First-principles data

Si0.5Ge0.5(100)-(2×1) slab whose dimer atoms each carry one H, Hf atom (bonded to H and 4 Br) of intact adsorbed HfBr4, coverage 0.82 per nm² by HSE06 ΔSCF on r²SCAN+rVV10 geometries (remark: its lab check passed, but had no case like this; one random arrangement of the alloy; its calibration, in a metal, may not carry over; less sure, as electrons probably drifted into a level that the hole pulls down; less sure for a transition metal in a compound) → Hf 4f7/2 binding energy (referenced to the vacuum level of the adsorbate-free surface, calibrated to one measured line) 22.13 eV